Computed values

1. the aqueous cleavage of the Ge-Si bond of Ge(SiH3)(OH)F-SiH3 (a cluster model of SiGe) by HF2⁻, 3 further explicit waters, etchant at 1 mol/L, associative path: ωB97M-V/C-PCM//B3LYP-D4 (remark: this method missed its lab check; ωB97M-V's barriers for Ge and SiGe are far above those from measured etch rates) Gibbs free energy barrier at 25 °C (largest rise from the reactants or any preceding minimum) 144.2 kJ/mol, base-10 logarithm of the per-bond Eyring rate in s⁻¹ at 25 °C and an etchant concentration of 1 mol L⁻¹ -12.5
2. In–As bond scission in InCl₂(H₂O)-AsH₂, a molecular model of InAs, via acidic hydrolysis with H₃O⁺ in water, 3 further explicit waters, etchant at 1 mol/L, hydrolysis: ωB97M-V/C-PCM//B3LYP-D4 (remark: this method missed its lab check; the metal has fewer neighbors than in many solids, so may react far more easily than its film; the metal may hold too few waters; ωB97M-V's barriers on metals are below measured ones) Gibbs free energy barrier at 25 °C (largest rise from the reactants or any preceding minimum) 78.1 kJ/mol, base-10 logarithm of the per-bond Eyring rate in s⁻¹ at 25 °C and an etchant concentration of 1 mol L⁻¹ -0.9
3. the aqueous cleavage of the Si-Si bond of SiF3-SiH2SiH3 (a cluster model of silicon) by HF2⁻, 3 further explicit waters, etchant at 1 mol/L, associative path: r2SCAN-D4/SMD//B3LYP-D4 (remark: this method missed its lab check) Gibbs free energy barrier at 25 °C (largest rise from the reactants or any preceding minimum) 46.1 kJ/mol, base-10 logarithm of the per-bond Eyring rate in s⁻¹ at 25 °C and an etchant concentration of 1 mol L⁻¹ 4.7
4. aqueous SiH(OH)₂-H + F⁻ reaction (Si–H scission), 3 further explicit waters, etchant at 1 mol/L, associative path: DLPNO-CCSD(T)/CBS//B3LYP-D4 plus ωB97M-V/SMD solvation (remark: this method missed its lab check) Gibbs free energy barrier at 25 °C (largest rise from the reactants or any preceding minimum) 81.4 kJ/mol, base-10 logarithm of the per-bond Eyring rate in s⁻¹ at 25 °C and an etchant concentration of 1 mol L⁻¹ -1.5
5. B–O bond cleavage in B(OH)₂-OSi(OH)₃ (a borosilicate glass cluster model) by HF in aqueous solution, 6 further explicit waters, etchant at 1 mol/L, an alternative to the lowest path found, associative path: LC-ωPBE-D3(BJ)/SMD//B3LYP-D4 (remark: this method missed its lab check) Gibbs free energy barrier at 25 °C (largest rise from the reactants or any preceding minimum) 48.9 kJ/mol
6. HF-promoted Si–N hydrolysis of the silicon nitride model cluster Si(NH₂)₃-NH₂ in water, 3 further explicit waters, etchant at 1 mol/L, associative path: LC-ωPBE-D3(BJ)/SMD//B3LYP-D4 (remark: this method missed its lab check; another of the molecules may react from a side branch more easily; ωB97M-V's Si-N barriers are far below those from measured etch rates) Gibbs free energy barrier at 25 °C (largest rise from the reactants or any preceding minimum) 46.5 kJ/mol, base-10 logarithm of the per-bond Eyring rate in s⁻¹ at 25 °C and an etchant concentration of 1 mol L⁻¹ 4.7
7. the aqueous cleavage of the Zr-N bond of Zr(OH)3-NHZr(OH)3 (a cluster model of the oxidised surface of a nitride of Zr) by HCl, 3 further explicit waters, etchant at 1 mol/L, its parts already together, a path on which the metal first binds the new group: ωB97M-V/C-PCM//B3LYP-D4 (remark: this method missed its lab check; the metal has fewer neighbors than in many solids, so may react far more easily than its film; the metal may hold too few waters; ωB97M-V's barriers on metals are below measured ones; forms with a further bridge, which can be much lower, were left out) Gibbs free energy barrier at 25 °C (largest rise from the reactants or any preceding minimum) 56.0 kJ/mol, log10 of the Eyring rate constant per bond (s⁻¹) at 25 °C and 1 M preassociated etchant 3.0
8. Ga–N bond scission in GaCl₂(H₂O)-NHGa(OH)₂(H₂O), a molecular model of GaN, via acidic hydrolysis with H₃O⁺ in water, 3 further explicit waters, etchant at 1 mol/L, hydrolysis: r2SCAN-D4/SMD//B3LYP-D4 (remark: this method missed its lab check; the metal has fewer neighbors than in many solids, so may react far more easily than its film; the metal may hold too few waters; ωB97M-V's barriers on metals are below measured ones; forms with a further bridge, which can be much lower, were left out) Gibbs free energy barrier at 25 °C (largest rise from the reactants or any preceding minimum) 70.4 kJ/mol, base-10 logarithm of the per-bond Eyring rate in s⁻¹ at 25 °C and an etchant concentration of 1 mol L⁻¹ 0.5
9. aqueous PAA + HF oxidation of the Si–Ge bond of SiH₃–GeH₃, a SiGe cluster model, 3 further explicit waters, etchant at 1 mol/L, its parts already together, one-step oxidation: r2SCAN-D4/SMD//B3LYP-D4 (remark: this method missed its lab check; ωB97M-V's barriers for Ge and SiGe are far above those from measured etch rates) Gibbs free energy barrier at 25 °C (largest rise from the reactants or any preceding minimum) 77.1 kJ/mol, log10 of the Eyring rate constant per bond (s⁻¹) at 25 °C and 1 M preassociated etchant -0.7
10. aqueous Si-N bond cleavage of SiF₂-NH in the SiF₂NH(SiH₂NH)₃ ring (silicon nitride cluster model) by water, 3 further explicit waters, in pure water, associative path: ωB97M-V/SMD//B3LYP-D4 (remark: this method missed its lab check; ωB97M-V's Si-N barriers are far below those from measured etch rates) Gibbs free energy barrier at 25 °C (largest rise from the reactants or any preceding minimum) 38.8 kJ/mol, log10 k (Eyring, per bond, k in s⁻¹, 25 °C, pure water) 6.0
11. F⁻-mediated splitting of Si(OH)₂F-OSiH₃ (SiO₂ model cluster) at its Si–O bond under aqueous conditions, 4 further explicit waters, etchant at 1 mol/L, associative path: r2SCAN-D4/SMD//B3LYP-D4 (remark: this method missed its lab check) Gibbs free energy barrier at 25 °C (largest rise from the reactants or any preceding minimum) 54.6 kJ/mol, base-10 logarithm of the per-bond Eyring rate in s⁻¹ at 25 °C and an etchant concentration of 1 mol L⁻¹ 3.2
12. Si-Si scission of SiH(OH)-SiH₂ in the ring SiH(OH)(SiH₂)₅ by HF₂⁻, aqueous phase, a-Si cluster model, 3 further explicit waters, etchant at 1 mol/L, associative path: ωB97M-V/SMD//B3LYP-D4 (remark: this method missed its lab check) Gibbs free energy barrier at 25 °C (largest rise from the reactants or any preceding minimum) 51.6 kJ/mol, base-10 logarithm of the per-bond Eyring rate in s⁻¹ at 25 °C and an etchant concentration of 1 mol L⁻¹ 3.8, log_10 of the second-order transition-state theory rate constant per bond in M⁻¹ s⁻¹ (25 °C, dilute limit) 3.8
13. Si–N bond-breaking reaction between OH⁻ and a cluster mimicking silicon nitride (SiF₃-NHSiH₃) under aqueous conditions, 1 further explicit water, etchant at 1 mol/L, associative path: ωB97M-V/C-PCM//B3LYP-D4 (remark: this method missed its lab check; with so few waters the barrier may be far off; ωB97M-V's Si-N barriers are far below those from measured etch rates) Gibbs free energy barrier at 25 °C (largest rise from the reactants or any preceding minimum) 79.5 kJ/mol, base-10 logarithm of the per-bond Eyring rate in s⁻¹ at 25 °C and an etchant concentration of 1 mol L⁻¹ -1.1
14. aqueous etching of the Si-Si bond of an edge SiH(OH)-Si on a ten-atom silicon cage capped with H (a cluster model of a (100) silicon face) by neutral HF with H₃O⁺, 3 further explicit waters, etchant at 1 mol/L, its parts already together, an alternative to the lowest path found, associative path: ωB97M-V/C-PCM//B3LYP-D4 (remark: this method missed its lab check) Gibbs free energy barrier at 25 °C (largest rise from the reactants or any preceding minimum) 120.2 kJ/mol
15. the aqueous cleavage of the Si-O bond of Si(OH)F2-OH by HF with H3PO4, 3 further explicit waters, etchant at 1 mol/L, its parts already together, associative path: LC-ωPBE-D3(BJ)/SMD//B3LYP-D4 (remark: this method missed its lab check) Gibbs free energy barrier at 25 °C (largest rise from the reactants or any preceding minimum) 36.2 kJ/mol, log10 of the Eyring rate constant per bond (s⁻¹) at 25 °C and 1 M preassociated etchant 6.4
16. the aqueous cleavage of the Ge-Si bond of GeH2F-SiH3 (a cluster model of SiGe) by F⁻, 3 further explicit waters, etchant at 1 mol/L, an alternative to the lowest path found, associative path: LC-ωPBE-D3(BJ)/SMD//B3LYP-D4 (remark: this method missed its lab check; rough, as a constrained structure stands in for a saddle; ωB97M-V's barriers for Ge and SiGe are far above those from measured etch rates) Gibbs free energy barrier at 25 °C (largest rise from the reactants or any preceding minimum) 164.4 kJ/mol
17. F⁻-induced Si–N bond scission in Si(NH₂)₂(OH)-NHSiH₃ (a cluster representing silicon nitride) in water, 2 further explicit waters, etchant at 1 mol/L, an alternative to the lowest path found, associative path: r2SCAN-D4/SMD//B3LYP-D4 (remark: this method missed its lab check; ωB97M-V's Si-N barriers are far below those from measured etch rates) Gibbs free energy barrier at 25 °C (largest rise from the reactants or any preceding minimum) 48.8 kJ/mol
18. aqueous Si(CH₃)(NH₂)₂-NHSiH₃ + H₂PO₄⁻ reaction (Si–N cleavage, SiCN cluster model), 3 further explicit waters, etchant at 1 mol/L, associative path: PBE0-D3(BJ)/SMD//B3LYP-D4 (remark: this method missed its lab check; probably overstates the barrier, as another protonated group would leave first; ωB97M-V's Si-N barriers are far below those from measured etch rates) Gibbs free energy barrier at 25 °C (largest rise from the reactants or any preceding minimum, including off-path minima) 38.5 kJ/mol, base-10 logarithm of the per-bond Eyring rate in s⁻¹ at 25 °C and an etchant concentration of 1 mol L⁻¹ 6.1
19. the aqueous oxidation of the Si-H bond of SiH(OH)2-H by HO2⁻, 3 further explicit waters, etchant at 1 mol/L, multistep oxidation: DLPNO-CCSD(T)/CBS//B3LYP-D4 plus ωB97M-V/SMD solvation (remark: this method missed its lab check) Gibbs free energy barrier at 25 °C (largest rise from the reactants or any preceding minimum) 51.4 kJ/mol, base-10 logarithm of the per-bond Eyring rate in s⁻¹ at 25 °C and an etchant concentration of 1 mol L⁻¹ 3.8
20. aqueous cleavage of the Si-O bond of Si(CH=CH2)(CH3)2-OSiH3 (a cluster model of a silylated oxide or low-k film) by HF2⁻, 3 further explicit waters, etchant at 1 mol/L, associative path: PBE0-D3(BJ)/SMD//B3LYP-D4 (remark: this method missed its lab check) Gibbs free energy barrier at 25 °C (largest rise from the reactants or any preceding minimum) 84.0 kJ/mol, base-10 logarithm of the per-bond Eyring rate in s⁻¹ at 25 °C and an etchant concentration of 1 mol L⁻¹ -1.9
21. the aqueous cleavage of the Ga-N bond of GaCl2(H2O)-NHGa(OH)2(H2O) (a cluster model of GaN) by H3PO4, 3 further explicit waters, etchant at 1 mol/L, a path on which the metal first binds the new group: r2SCAN-D4/SMD//B3LYP-D4 (remark: this method missed its lab check; the metal has fewer neighbors than in many solids, so may react far more easily than its film; the metal may hold too few waters; ωB97M-V's barriers on metals are below measured ones; forms with a further bridge, which can be much lower, were left out) Gibbs free energy barrier at 25 °C (largest rise from the reactants or any preceding minimum) 59.3 kJ/mol, base-10 logarithm of the per-bond Eyring rate in s⁻¹ at 25 °C and an etchant concentration of 1 mol L⁻¹ 2.4
22. Si-N bond breaking by aqueous NH₄⁺/HF₂⁻ etchant in the Si nitride model cluster Si(OH)F₂-NHSiH₃, 3 further explicit waters, etchant at 1 mol/L, its parts already together, associative path: PBE0-D3(BJ)/SMD//B3LYP-D4 (remark: this method missed its lab check; ωB97M-V's Si-N barriers are far below those from measured etch rates) Gibbs free energy barrier at 25 °C (largest rise from the reactants or any preceding minimum) 33.7 kJ/mol, log10 of the Eyring rate constant per bond (s⁻¹) at 25 °C and 1 M preassociated etchant 6.9
23. the aqueous cleavage of the Si-N bond of Si(OH)3-NHSiH3 (a cluster model of silicon nitride) by H3PO4, 2 further explicit waters, etchant at 1 mol/L, associative path: PBE0-D3(BJ)/SMD//B3LYP-D4 (remark: this method missed its lab check; ωB97M-V's Si-N barriers are far below those from measured etch rates) Gibbs free energy barrier at 25 °C (largest rise from the reactants or any preceding minimum) 35.4 kJ/mol, base-10 logarithm of the per-bond Eyring rate in s⁻¹ at 25 °C and an etchant concentration of 1 mol L⁻¹ 6.6
24. the aqueous cleavage of the B-O bond of BF2-OSi(OH)3 (a cluster model of borosilicate glass) by F⁻, 3 further explicit waters, etchant at 1 mol/L, associative path: ωB97M-V/SMD//B3LYP-D4 (remark: this method missed its lab check; the vibrations don't confirm a saddle) Gibbs free energy barrier at 25 °C (largest rise from the reactants or any preceding minimum, including off-path minima) 96.6 kJ/mol, base-10 logarithm of the per-bond Eyring rate in s⁻¹ at 25 °C and an etchant concentration of 1 mol L⁻¹ -4.1, log_10 of the second-order transition-state theory rate constant per bond in M⁻¹ s⁻¹ (25 °C, dilute limit) 9.3
25. the aqueous cleavage of the Sn-O bond of Sn(OH)3-OSn(OH)3 (a cluster model of SnO2) by H3PO4, 2 further explicit waters, etchant at 1 mol/L, an alternative to the lowest path found, a path on which the metal first binds the new group: LC-ωPBE-D3(BJ)/SMD//B3LYP-D4 (remark: this method missed its lab check; the metal has fewer neighbors than in many solids, so may react far more easily than its film; the metal may hold too few waters; ωB97M-V's barriers on metals are below measured ones; forms with a further bridge, which can be much lower, were left out) Gibbs free energy barrier at 25 °C (largest rise from the reactants or any preceding minimum) 56.4 kJ/mol
26. Ge(GeH₃)(SiH₃)₂-H + HO₂⁻ reaction (Ge-H oxidation in water, cluster model of SiGe), 3 further explicit waters, etchant at 1 mol/L, one-step oxidation: LC-ωPBE-D3(BJ)/SMD//B3LYP-D4 (remark: this method missed its lab check; ωB97M-V's barriers for Ge and SiGe are far above those from measured etch rates) Gibbs free energy barrier at 25 °C (largest rise from the reactants or any preceding minimum) 152.3 kJ/mol, base-10 logarithm of the per-bond Eyring rate in s⁻¹ at 25 °C and an etchant concentration of 1 mol L⁻¹ -13.9
27. oxidation of the Si–Si bond in the silicon cluster model Si(SiH₃)F₂-SiH₃ by HO₂⁻ in aqueous solution, 2 further explicit waters, etchant at 1 mol/L, an alternative to the lowest path found, multistep oxidation: r2SCAN-D4/SMD//B3LYP-D4 (remark: this method missed its lab check; rough, as a constrained structure stands in for a saddle) Gibbs free energy barrier at 25 °C (largest rise from the reactants or any preceding minimum) 32.2 kJ/mol
28. aqueous cleavage of the Si-Ge bond of Si(OH)-Ge at a corner of a ten-atom cage cut from silicon and capped with H, as on a (111) face, with Si elsewhere (a cluster model of SiGe) by HF2⁻, 3 further explicit waters, etchant at 1 mol/L, an alternative to the lowest path found, associative path: ωB97M-V/C-PCM//B3LYP-D4 (remark: this method missed its lab check; ωB97M-V's barriers for Ge and SiGe are far above those from measured etch rates) Gibbs free energy barrier at 25 °C (largest rise from the reactants or any preceding minimum) 65.7 kJ/mol
29. aqueous HO₂⁻ oxidation of Si-C in Si(OH)F₂-CH₃, a cluster model for low-k organosilicate glass, 3 further explicit waters, etchant at 1 mol/L, multistep oxidation: DLPNO-CCSD(T)/CBS//B3LYP-D4 plus ωB97M-V/SMD solvation (remark: this method missed its lab check) Gibbs free energy barrier at 25 °C (largest rise from the reactants or any preceding minimum) 97.3 kJ/mol, base-10 logarithm of the per-bond Eyring rate in s⁻¹ at 25 °C and an etchant concentration of 1 mol L⁻¹ -4.3
30. the aqueous oxidation of the Si-P bond of SiH2(OH)-PH2 (a cluster model of phosphorus-doped silicon) by H2O2 with HF, 3 further explicit waters, etchant at 1 mol/L, its parts already together, a second alternative to the lowest path found, multistep oxidation: DLPNO-CCSD(T)/CBS//B3LYP-D4 plus ωB97M-V/SMD solvation (remark: this method missed its lab check) Gibbs free energy barrier at 25 °C (largest rise from the reactants or any preceding minimum) 97.7 kJ/mol
31. Ga(OH)₂(H₂O)-PH₂ + H₂O₂ reaction in water (Ga–P bond oxidation, cluster model of GaP), 3 further explicit waters, etchant at 1 mol/L, multistep oxidation: LC-ωPBE-D3(BJ)/SMD//B3LYP-D4 (remark: this method missed its lab check; the metal has fewer neighbors than in many solids, so may react far more easily than its film; the metal may hold too few waters; ωB97M-V's barriers on metals are below measured ones) Gibbs free energy barrier at 25 °C (largest rise from the reactants or any preceding minimum) 120.8 kJ/mol, base-10 logarithm of the per-bond Eyring rate in s⁻¹ at 25 °C and an etchant concentration of 1 mol L⁻¹ -8.4
32. aqueous cleavage of the Si-O bond of Si-OH at a corner of the cage Si4O6, whose other corners bear H (a cluster model of SiO2) by water, 3 further explicit waters, in pure water, associative path: LC-ωPBE-D3(BJ)/SMD//B3LYP-D4 (remark: this method missed its lab check) Gibbs free energy barrier at 25 °C (largest rise from the reactants or any preceding minimum) 46.0 kJ/mol, log10 k (Eyring, per bond, k in s⁻¹, 25 °C, pure water) 4.7